First-principles data

- rupture of the Si–N bond of Si(NHSiH3)3-NH2 (a model cluster for silicon nitride) by a water molecule with the aid of ethane-1,2-diamine in aqueous solution, 3 extra explicit H2O, [etchant] = 1 M, associative pathway: PBE0-D3(BJ)/SMD//B3LYP-D4 (remark: this method missed its lab check; in ωB97M-V/SMD it lies below a neighboring minimum, so is no barrier from that side) Gibbs energy of the third transition state relative to the separated reactants (Si-N breaks, 25 °C) 18.7 kJ/mol